Computed values

Formula & Symmetry & Case & Method & Remark & Substitution energy [eV] \\
\hline
WMoS$_3$Se & Pmc2$_1$, orthorhombic & chlorine on the sulfur site (site 3 of 3), 1 of 12 replaced & PBEsol & doubtful: it includes the strain energy of another functional's geometry & 1.27 \\
LaRh$_6$Se$_8$ & R$\bar{3}$, rhombohedral & boron on the selenium site (3-fold site), 1 of 16 replaced & optB88-vdW & doubtful: it includes the strain energy of another functional's geometry & 1.71 \\
MgAu5Al & P4/mmm & Cu substituting for Au (12-fold site), 1 in 20 & AM05 & doubtful: it includes the strain energy of another functional's geometry & 0.39 \\
Hf$_4$ZrS$_5$Se$_5$ & Cm, monoclinic & bismuth on the selenium site (site 5 of 5), 1 of 10 replaced & r²SCAN+D3(BJ) & - & 2.94 \\
TiMo$_3$S$_2$Se$_6$ & Cm, monoclinic & arsenic on the sulfur site (next to 3 Mo), 1 of 4 replaced & HSE06+D3(BJ) & - & 2.07 \\
Mn4Fe3Ni5 & Cm & Pd substituting for Ni (site 5 of 5), 1 in 15 & PBEsol & not the ground state; doubtful & 0.36 \\
Ni$_2$Ge & P6$_3$/mmc, hexagonal & platinum on the nickel site (14-fold site), 1 of 24 replaced & MS-B86bl & doubtful: it includes the strain energy of another functional's geometry & 0.03 \\
NiAl3 & Pnma & Ag substituting for Ni, 1 in 8 & PET-OMat-S (machine-learned potential) & - & 1.94 \\
Ga$_5$AlP$_3$As$_3$ & P3m1, trigonal & zinc on the gallium site (site 1 of 5), 1 of 15 replaced & AM05 & doubtful: it includes the strain energy of another functional's geometry & 0.72 \\
gamma-GaSe & R3m, rhombohedral & indium on the gallium site (site 2 of 2), 1 of 14 replaced & rVV10 & - & 0.25 \\
Ga$_4$Al$_2$PAs$_5$ & R3, rhombohedral & nitrogen on the phosphorus site, 1 of 4 replaced & MACE-MPA-0+D3(BJ) (machine-learned potential) & - & 0.93 \\
Ca$_2$Pt$_2$In$_3$Ga & Cm, monoclinic & yttrium on the calcium site (next to 3 Ga, 7 In and 3 Pt), 1 of 8 replaced & PET-OMAD-S (machine-learned potential) & - & -0.32 \\
LaY5N6 & C2/m & Hf substituting for Y (site 2 of 3), 1 in 20 & PET-MAD-S 1.6 (machine-learned potential) & - & -0.34 \\
Sc$_2$TiSnN & P4/mmm, tetragonal & phosphorus on the nitrogen site, 1 of 6 replaced & PBEsol & - & 2.51 \\
RhCo$_5$Ni$_4$ & P1, triclinic & palladium on the nickel site (site 2 of 4), 1 of 12 replaced & LDA & doubtful: it includes the strain energy of another functional's geometry & 0.39 \\
CsCl-type RuAl & - & bismuth on the aluminum site, 1 of 16 replaced & r²SCAN+SOC & - & 3.16 \\
chalcopyrite CuInS2 & I-42d & Nb substituting for In, 1 in 8 & PET-OMat-S (machine-learned potential) & - & 0.59 \\
TaCo4Ag & F-43m & Cu substituting for Ag, 1 in 4 & HSE06 & doubtful: it includes the strain energy of another functional's geometry & -0.51 \\
NbMoSi$_2$C$_4$ & P3m1, trigonal & aluminum on the molybdenum site, 1 of 4 replaced & HSE06 & - & -1.64 \\
Ca3Ni4Cu4 & I-42m & Fe substituting for Cu, 1 in 12 & r²SCAN+rVV10 & - & 0.72 \\
MnFeSi$_2$ & Fm$\bar{3}$m, cubic & nickel on the manganese site, 1 of 8 replaced & r²SCAN-L & doubtful: it includes the strain energy of another functional's geometry & -0.44 \\
Hf$_3$Ta$_4$C$_7$ & Cm, monoclinic & nitrogen on the carbon site (site 6 of 7), 1 of 21 replaced & PBEsol & - & -1.47 \\
ScZr3Ru4 & R-3m & Nb substituting for Sc, 1 in 4 & HSE06 & doubtful: it includes the strain energy of another functional's geometry & 0.84 \\
BaAg$_2$GeSe$_4$ & I222, orthorhombic & gallium on the germanium site, 1 of 4 replaced & r2SCAN & - & -0.72 \\
L12 Pt$_3$Ag & - & molybdenum on the platinum site, 1 of 24 replaced & r²SCAN+D3(BJ)+SOC & doubtful: it includes the strain energy of another functional's geometry & -0.24 \\
Cr & Pm-3n & Sc substituting for Cr (12-fold site), 1 in 32 & r2SCAN & - & 2.55 \\
AgCu$_2$I$_4$ & I$\bar{4}$, tetragonal & tellurium on the iodine site, 1 of 20 replaced & PBEsol & - & 1.15 \\
Mn$_2$FeNi & P4/mmm, tetragonal & ruthenium on the iron site, 1 of 8 replaced & r2SCAN & - & -0.44 \\
In4NAs3 & P-4m2 & Si substituting for N, 1 in 4 & r²SCAN+D3(BJ)-ATM & - & 0.21 \\
CaMgY$_2$Au$_4$ & R$\bar{3}$m, rhombohedral & titanium on the calcium site, 1 of 4 replaced & rev-vdW-DF2 & doubtful: it includes the strain energy of another functional's geometry & 1.08 \\
Pd$_3$AuSb$_8$ & R$\bar{3}$, rhombohedral & indium on the antimony site (next to 1 Au, 2 Pd and 1 Sb), 1 of 16 replaced & r²SCAN+rVV10+SOC & doubtful: it includes the strain energy of another functional's geometry & 0.16 \\
MgTaRuCo & F$\bar{4}$3m, cubic & nickel on the cobalt site, 1 of 8 replaced & r2SCAN & - & -0.02 \\